DFT results

Crystal & Case & Method & Remark & Result \\
\hline
the reaction Al(CH3)2Cl* → Al(CH3)2* + Cl* on Al-terminated RuAl(100) precovered with 2.5 acac per nm² & 1.61 nm² cell, acac: acetylacetonate & harmonic transition-state theory on RPBE//rev-vdW-DF2 & the saddle has no imaginary mode on a rigid slab; any barrier to entering the layer is left out; may be too fast, as any rise to the separated fragments isn't counted & log10(sr) at 300 °C, with sr the reactive sticking coefficient without blocking by the layer -13.9 \\
the reaction chd* → cyclo[CH2CHCHCHCHCH]* + H* on Mo(110) precovered with 10.7 CO per nm² & 1.12 nm² cell, chd: 1,3-cyclohexadiene & harmonic transition-state theory on rev-vdW-DF2 & this method missed its lab check on clean surfaces' barriers; any barrier to entering the layer is left out; may be too fast, as any rise to the separated fragments isn't counted & log10(sr) at 300 °C, with sr the reactive sticking coefficient without blocking by the layer -4.9 \\
Al(CH₃)₂Cl* dissociation to Al(CH₃)₂* and Cl* on the Al/Sc-terminated Al₃Sc(111) surface at a preadsorbed Br coverage of 7.7 nm⁻² & 1.16 nm² cell & harmonic transition-state theory on rev-vdW-DF2 & this method missed its lab check on clean surfaces' barriers; the saddle has no imaginary mode on a rigid slab; any barrier to entering the layer is left out; the saddle is mainly another motion than the bond's breaking; may be too fast, as any rise to the separated fragments isn't counted & log10(sr) at 300 °C, with sr the reactive sticking coefficient without blocking by the layer -11.2 \\
the reaction Ru(PhEt)(chd)* → Ru(cyclo[C(CH2CH2)CHCHCHCHCH])(chd)* + H* on Ru(10-15) precovered with 11.8 H per nm² & 1.69 nm² cell, PhEt: ethylbenzene, chd: 1,3-cyclohexadiene & harmonic transition-state theory on optB88-vdW//rev-vdW-DF2 & the same calculation in rev-vdW-DF2 missed its lab check on clean surfaces' barriers; any barrier to entering the layer is left out; may be too fast, as any rise to the separated fragments isn't counted & log10(sr) at 300 °C, with sr the reactive sticking coefficient without blocking by the layer 0.0 \\
the reaction TiF4* → TiF3* + F* on Si-terminated C54-TiSi2(111) precovered with 10.3 Cl per nm² & 1.36 nm² cell & harmonic transition-state theory on rev-vdW-DF2 & this method missed its lab check on clean surfaces' barriers; the surface itself rearranges; counts from the reactant's rearranged layer; the top may be too high, as its layer is in a higher form than the reactant's; may include a further rebuilding of the surface; a lower path, on which other bonds change too, may exist; only an estimate, as no saddle converged; may be too fast, as any rise to the separated fragments isn't counted & log10(sr) at 300 °C, with sr the reactive sticking coefficient without blocking by the layer -23.5 \\
reaction Rh(acac)(cod)* → Rh(cyclo[CCH2CH2CHCHCH2CH2CH])(acac)* + H* on Rh(211) precovered with 7.9 O per nm² & 1.78 nm² cell, acac: acetylacetonate, cod: 1,5-cyclooctadiene & harmonic transition-state theory on optB88-vdW//rev-vdW-DF2 & the same calculation in rev-vdW-DF2 missed its lab check on clean surfaces' barriers; the surface itself rearranges; any barrier to entering the layer is left out; may be too fast, as any rise to the separated fragments isn't counted & log10(sr) at 300 °C, with sr the reactive sticking coefficient without blocking by the layer 0.0 \\
the reaction WOCl4* → WCl4* + O* on Si-terminated tetragonal WSi2(112) precovered with 4.8 CH3 per nm² & 1.24 nm² cell & harmonic transition-state theory on r²SCAN+rVV10//rev-vdW-DF2 & the same calculation in rev-vdW-DF2 missed its lab check on clean surfaces' barriers; may be too fast, as any rise to the separated fragments isn't counted & log10(sr) at 300 °C, with sr the reactive sticking coefficient without blocking by the layer -6.7 \\
reaction MoH2Cp2* → MoH2(cyclo[CCHCHCHCH])(Cp)* + H* on Si-terminated tetragonal MoSi2(112) precovered with 6.1 Cl per nm² & 1.65 nm² cell & harmonic transition-state theory on rev-vdW-DF2 & this method missed its lab check on clean surfaces' barriers; the surface itself rearranges; the layer rearranges into a higher form than its reference, and a lower one may exist; the search may have missed a lower arrangement of the layer; may include a further rebuilding of the surface; may be too fast, as any rise to the separated fragments isn't counted & log10(sr) at 300 °C, with sr the reactive sticking coefficient without blocking by the layer -12.3 \\
SiHCl₃* → SiHCl₂* + Cl* on Ni/Si-terminated NiSi(111) with 1.7 preadsorbed CH₂CHCH₂ per nm² & 1.16 nm² cell & harmonic transition-state theory on optB88-vdW//rev-vdW-DF2 & the same calculation in rev-vdW-DF2 missed its lab check on clean surfaces' barriers; any barrier to entering the layer is left out; the saddle is mainly another motion than the bond's breaking & log10(sr) at 300 °C, with sr the reactive sticking coefficient without blocking by the layer -2.0 \\
reaction Ir(C2H4)2(acac)* → Ir(C2H4)2* + acac* on Ir(111) precovered with 5.6 NH per nm² & 1.61 nm² cell, acac: acetylacetonate & harmonic transition-state theory on RPBE//rev-vdW-DF2 & the layer has a lower arrangement that the search missed; the search may have missed a lower arrangement of the layer; may be too fast, as any rise to the separated fragments isn't counted & log10(sr) at 300 °C, with sr the reactive sticking coefficient without blocking by the layer -26.4 \\
Rh(CH₂CHCH₂)(CO)₂* → Rh(CH₂CHCH₂)(CO)* + CO* on C₂H₅-precovered (4.0 nm⁻²) Al/Rh-terminated RhAl(110) & 1.01 nm² cell & harmonic transition-state theory on r²SCAN+rVV10//rev-vdW-DF2 & the same calculation in rev-vdW-DF2 missed its lab check on clean surfaces' barriers; may be too fast, as any rise to the separated fragments isn't counted & log10(sr) at 300 °C, with sr the reactive sticking coefficient without blocking by the layer 0.0 \\
Ta(CH₃)₃Cl₂(a) → Ta(CH₃)₃Cl(a) + Cl(a) on Al-terminated Al₃Ta(110) predosed to a coverage of 17.2 H atoms/nm² & 1.4 nm² cell & harmonic transition-state theory on r²SCAN+rVV10//rev-vdW-DF2 & the same calculation in rev-vdW-DF2 missed its lab check on clean surfaces' barriers; the barrier may be too high, as the path starts above the reactants' lowest state; the surface itself rearranges; the layer rearranges into a higher form than its reference, and a lower one may exist; the search may have missed a lower arrangement of the layer; may include a further rebuilding of the surface; any barrier to entering the layer is left out; may be too fast, as any rise to the separated fragments isn't counted & log10(sr) at 300 °C, with sr the reactive sticking coefficient without blocking by the layer -6.8 \\
SiH₃N(CH₃)₂* → SiH₂N(CH₃)₂* + H* on Co/Si-terminated CoSi(100) with 2.6 acac per nm² & 1.56 nm² cell, acac: acetylacetonate & harmonic transition-state theory on RPBE//rev-vdW-DF2 & any barrier to entering the layer is left out; may be too fast, as any rise to the separated fragments isn't counted & log10(sr) at 300 °C, with sr the reactive sticking coefficient without blocking by the layer -16.1 \\
reaction CoCp(CO)2* → Co(cyclo[CCHCHCHCH])(CO)2* + H* on Si-terminated CoSi2(111) precovered with 8.1 Cl per nm² & 1.49 nm² cell & harmonic transition-state theory on RPBE//rev-vdW-DF2 & the surface itself rearranges; the layer rearranges into a higher form than its reference, and a lower one may exist; may be too fast, as any rise to the separated fragments isn't counted & log10(sr) at 300 °C, with sr the reactive sticking coefficient without blocking by the layer -39.9 \\
the reaction SiHCl3* → SiCl3* + H* on Ni-terminated δ-Ni2Si(100) (axes b < a < c) precovered with 22.9 Ni per nm² & 1.05 nm² cell & harmonic transition-state theory on optB88-vdW//rev-vdW-DF2 & the same calculation in rev-vdW-DF2 missed its lab check on clean surfaces' barriers; the saddle is mainly another motion than the bond's breaking; may be too fast, as any rise to the separated fragments isn't counted & log₁₀ of the surface reaction probability per collision from the gas phase at 300 °C 0.0 \\
reaction AlH3(N(CH3)3)* → AlH2(N(CH3)3)* + H* on Al-terminated Al3Ti(110) precovered with 7.1 Br per nm² & 1.4 nm² cell & harmonic transition-state theory on r²SCAN+rVV10//rev-vdW-DF2 & the same calculation in rev-vdW-DF2 missed its lab check on clean surfaces' barriers; the layer has a lower arrangement that the search missed; the surface itself rearranges; the layer rearranges into a higher form than its reference, and a lower one may exist; the search may have missed a lower arrangement of the layer; may include a further rebuilding of the surface; may be too fast, as any rise to the separated fragments isn't counted & log10(sr) at 300 °C, with sr the reactive sticking coefficient without blocking by the layer 0.0 \\
reaction SiH₃N(CH₃)₂* → N(CH₃)₂* + SiH₃* on Si-terminated NiSi₂(111) precovered with 5.2 CH₂CHCH₂ per nm² & 1.15 nm² cell & harmonic transition-state theory on RPBE//rev-vdW-DF2 & the layer has a lower arrangement that the search missed; the barrier may be too high, as the path starts above the reactants' lowest state; the surface itself rearranges; the search may have missed a lower arrangement of the layer; the path may rise further; only an estimate, as no saddle converged; may be too fast, as any rise to the separated fragments isn't counted & log10(sr) at 300 °C, with sr the reactive sticking coefficient without blocking by the layer -40.0 \\
elementary step RhF₆* → RhF₅* + F* on the I-precovered (7.6 per nm²) Si-terminated RhSi(011) surface of MnP type, axes b < a < c & 1.58 nm² cell & harmonic transition-state theory on RPBE//rev-vdW-DF2 & the layer rearranges into a higher form than its reference, and a lower one may exist; any barrier to entering the layer is left out; may be too fast, as any rise to the separated fragments isn't counted & log10(sr) at 300 °C, with sr the reactive sticking coefficient without blocking by the layer 0.0 \\
Al(C₂H₅)₃* dissociation to Al(C₂H₅)₂* and C₂H₅* on Al–Co-terminated CoAl(110) with an adlayer of 14.3 Al atoms nm⁻² & 0.91 nm² cell & harmonic transition-state theory on r²SCAN+rVV10//rev-vdW-DF2 & the same calculation in rev-vdW-DF2 missed its lab check on clean surfaces' barriers; the saddle has no imaginary mode on a rigid slab; the slab's lower magnetic state isn't used; may be too fast, as any rise to the separated fragments isn't counted & log₁₀ of the surface reaction probability per collision from the gas phase at 300 °C 0.0 \\
NbBr₄–Br bond-breaking step NbBr₅* → NbBr₄* + Br* on Si-terminated NbSi₂(10-12) with 6.5 CH₃ nm⁻² preadsorbed & 1.53 nm² cell & harmonic transition-state theory on rev-vdW-DF2 & this method missed its lab check on clean surfaces' barriers; the barrier may be far too high, as the path may not begin at the reactant's lowest pose; the surface itself rearranges; the layer rearranges into a higher form than its reference, and a lower one may exist; may include a further rebuilding of the surface; any barrier to entering the layer is left out; only an estimate, as no saddle converged; may be too fast, as any rise to the separated fragments isn't counted & log10(sr) at 300 °C, with sr the reactive sticking coefficient without blocking by the layer -6.1 \\
Cu(dmap)2* to Cu(CH₃N(CH₃)CH₂C(CH₃)O)(dmap)* + H* step on Al-terminated θ-CuAl₂(001) at a CH₃CH(CH₂)CH₃ precoverage of 2.7 per nm² & 1.83 nm² cell, dmap: 1-dimethylamino-2-propoxide & harmonic transition-state theory on r²SCAN+rVV10//rev-vdW-DF2 & the same calculation in rev-vdW-DF2 missed its lab check on clean surfaces' barriers; the surface itself rearranges; the search may have missed a lower arrangement of the layer; any barrier to entering the layer is left out; may be too fast, as any rise to the separated fragments isn't counted & log10(sr) at 300 °C, with sr the reactive sticking coefficient without blocking by the layer 0.0 \\
dissociation step *Al(CH₃)₂F → *Al(CH₃)F + *CH₃ on the (111) facet of Pt & - & harmonic transition-state theory on optB88-vdW//rev-vdW-DF2 & the same calculation in rev-vdW-DF2 missed its lab check on barriers; further bonds break past the saddle & log₁₀ of the surface reaction probability per collision from the gas phase at 300 °C 0.0 \\